First-principles data

According to r2SCAN+rVV10, the etch step (*Si)2(*SiF)SiF + F2(g) → (*Si)(*SiF)SiF2 + *SiF (F2 breaking the Si-Si back bond; doped with As; As in place of a subsurface Si, two bonds from the site) on Si(100)-(2×1):F with one F per dimer atom (1.18 nm² cell) (remark: a state is metallic, and so sensitive to the k-mesh; for very heavy doping, and the dopant's effect is uncertain by about 0.1 eV) has a length of the new Si-F bond in the product (shorter of two) of 1.58 Å and a length of the new Si-F bond in the product (longer of two) of 1.63 Å.